{"formula": "isolated slab with 8 metal-atom layers built from bulk P21/c HfO2 in the (-101) orientation", "case": "with 3 HF taken up on each face per 35 Å² cell", "xc": "LDA on r2SCAN+rVV10 geometries", "remark": "not checked against measurements; sensitive to the arrangement of H", "magnitude of the difference between its faces' vacuum levels [eV]": 0.00}
{"formula": "freestanding (001)-oriented tetragonal ZrO2 (P42/nmc) thin film with a thickness of 6 cation layers", "case": "indexed on a 3.6 × 3.6 × 5.2 Å cell, with 1 H2O taken up on each face per 26 Å² cell", "xc": "HSE06 on r2SCAN+rVV10 geometries", "remark": "not checked against measurements; the film left that phase as it relaxed, and what it became depends on the search; sensitive to the arrangement of H", "magnitude of the difference between its faces' vacuum levels [eV]": 0.00}
{"formula": "a free-standing (-111) film of 3 cation layers cut from monoclinic (P21/c) Hf0.5Zr0.5O2", "case": "Hf and Zr in alternate planes, with 4 H2O taken up on each face per 44 Å² cell", "xc": "r2SCAN+rVV10", "remark": "not checked against measurements; some molecules are loosely bound and turn easily; sensitive to the arrangement of H", "magnitude of the difference between its faces' vacuum levels [eV]": 0.02, "change in ionisation energy from the bare film (from the bulk band edge, mean of both faces) [eV]": -1.64}